amorphous In-Ga-Zn-O (In:Ga:Zn = 2:1:3), O atom (neighbours Zn at 1.81 Å (which has 3 O), Zn at 1.85 Å (4 O), Zn at 1.94 Å (4 O)), defect-free, quenched sample 5, 1 eV broadening, energy scale calibrated to ZnO's measured peak by r2SCAN with a full core hole (remark: such values missed their lab check; a learned potential made the glass) => onset energy of the oxygen K-edge NEXAFS spectrum at the 0.25 Mb level 531.91 eV, absorption-weighted mean photon energy ⟨E⟩ at the O K edge from 528 to 548 eV 539.04 eV, position of the 1st of 3 absorption peaks at the O K edge 533.4 eV, position of the 2nd of 3 oxygen K-edge absorption peaks 535.7 eV, energy of the 3rd of 3 peaks in the O K-edge XAS spectrum 545.6 eV
amorphous In-Ga-Zn oxide (In:Ga:Zn = 1:2:1), O atom (neighbours Ga at 1.87 Å (which has 4 O), Zn at 2.08 Å (4 O), In at 2.18 Å (6 O), In at 2.40 Å (6 O); 2.6 Å from the defect) at an O vacancy (charge +2; the missing O was bonded to 1 In and 2 Ga; nearest metals In at 2.4 Å, Ga at 2.4 Å, Zn at 2.7 Å, Zn at 2.8 Å and Zn at 3.0 Å), 1 eV broadening, energy scale calibrated to ZnO's measured peak by r2SCAN with a full core hole (remark: such values missed their lab check; a learned potential made the glass) => onset energy of the oxygen K-edge NEXAFS spectrum at the 0.25 Mb level 532.14 eV, absorption-weighted mean photon energy ⟨E⟩ at the O K edge from 528 to 548 eV 538.16 eV, position of the 1st of 2 absorption peaks at the O K edge 534.3 eV, position of the 2nd of 2 oxygen K-edge absorption peaks 537.8 eV
Ga-Zn-O in the amorphous phase (Ga:Zn at. ratio 5:1), O atom (neighbours Ga at 1.89 Å (which has 4 O), Ga at 1.92 Å (4 O), Ga at 1.97 Å (6 O), Zn at 2.07 Å (6 O)), defect-free, quenched sample 3, 1 eV broadening, energy scale calibrated to ZnO's measured peak by r2SCAN with a full core hole (remark: such values missed their lab check; a learned potential made the glass) => onset energy of the oxygen K-edge NEXAFS spectrum at the 0.25 Mb level 533.45 eV, absorption-weighted mean photon energy ⟨E⟩ at the O K edge from 528 to 548 eV 539.07 eV, position of the 1st of 3 absorption peaks at the O K edge 535.5 eV, position of the 2nd of 3 oxygen K-edge absorption peaks 538.6 eV, energy of the 3rd of 3 peaks in the O K-edge XAS spectrum 542.8 eV
amorphous In-Ga-Zn oxide (In:Ga:Zn = 2:1:1), hydroxyl's O at interstitial H (charge +1) by r2SCAN with half a core hole (remark: such values missed their lab check; a learned potential made the glass; some sites aren't minima in HSE06; some sites include a lasting rearrangement of the glass) => mean of 33 site-resolved O K-edge NEXAFS onsets (threshold of 0.25 Mb, spectra broadened by 1 eV and calibrated to the experimental peak of ZnO) 533.58 eV, lowest O K-edge XAS onset energy among 33 sites (at a cross section of 0.25 Mb, broadened by 1 eV, aligned to the experimental ZnO peak) 532.63 eV, highest O K-edge XAS onset energy among 33 sites (at a cross section of 0.25 Mb, broadened by 1 eV, aligned to the experimental ZnO peak) 535.06 eV, 1σ scatter of the O K-edge XAS onset over 33 sites 0.57 eV, O K-edge XANES onset at 0.25 Mb (mean of the 7 sites with 2 In and 1 Zn nearest neighbours, broadened by 1 eV, energy scale aligned to the measured ZnO peak) 533.14 eV, 8-site average of the K-shell photoabsorption threshold E<sub>th</sub> of O in 3-fold In coordination (0.25 Mb crossing, 1 eV smearing, calibrated to the experimental ZnO peak position) 533.33 eV